first intermediate in HF-induced Ti–O bond rupture in water for a Ti(OH)2F–OTi(OH)3 cluster representing TiO2, 3 further explicit waters, etchant at 1 mol/L, a path on which the metal first binds the new group; at this point: with the bond whole and a new group other than water on the metal by B3LYP-D4/C-PCM -> Ti-O bond distance (bond to the leaving group) 1.800 Å
third intermediate in the aqueous cleavage of the Ti-O bond of Ti(OH)3-OTi(OH)3 (a cluster model of TiO2) by HF2⁻, 3 further explicit waters, etchant at 1 mol/L, a path on which the metal first binds the new group; at this point: with the bond whole and a new group other than water on the metal by B3LYP-D4/C-PCM -> Ti-O bond distance (bond to the leaving group) 2.032 Å